Calculated properties

Cu2HgSiSe4 (I-42m) / BEEF-vdW / mean atomic volume: 23.9 Å³/atom
C40 CrSi2 (P6_222), -3% biaxial strain in the (0001) plane, other dimensions held / BLYP / calculated bandgap energy: 0.41 eV [observed: unstrained CrSi2 (P6222): band gap = 0.3 eV (approximate)]
NiV2Te4 (C2/m) / MACE-MPA-0 (machine-learned potential) / mean atomic volume: 22.3 Å³/atom
ordered In0.5Al0.5P0.75As0.25 (R3m), +1.5% biaxial strain in the (0001) plane / PBEsol / calculated min. direct gap: 0.810 eV
NbWGe2Si2 (C2/m) / PBEsol / ρ(300 K): 15.7 μΩ-cm
InAlS2 (C2/c) / AK13 / electron effective mass m*: 0.24 m0
Zr3S2Se4 (P-3m1), on the lattice of Pt3S2Se4 / rVV10 / lowest ω_opt(Γ) (< 0 if imaginary): 54.56 cm^-1
RhPt4Al5 (P4/mmm) / PBEsol / average DOS within approximately ±0.2 eV of the Fermi level: 0.399 states/eV per atom / elastic constant C11: 201.1 GPa / elastic constant C12: 215.2 GPa / elastic constant C13: 196.5 GPa / elastic constant C33: 210.1 GPa / elastic constant C44: 92.02 GPa